When beta-MgMoO4 (C2/m) is calculated with DFT (r2SCAN), the ∂Eg/∂p is -10.2 meV/GPa, the calculated band gap volume deformation potential is 0.94 eV, the calculated volume deformation potential of the minimum direct band gap is 0.62 eV and the bulk modulus (K) is 91.7 GPa.